* the second transition state in the aqueous cleavage of the Si-Ge bond of Si(GeH3)(OH)2-GeH3 (a cluster model of SiGe) by HF, 6 further explicit waters, etchant at 1 mol/L, associative path; at this point: Si-Ge breaks: ωB97M-V/SMD//B3LYP-D4 Si-Ge Wiberg bond order (bond to the leaving group) 0.32, intrinsic atomic orbital charge on the central Si 1.49 e, intrinsic atomic orbital charge on the leaving Ge -0.30 e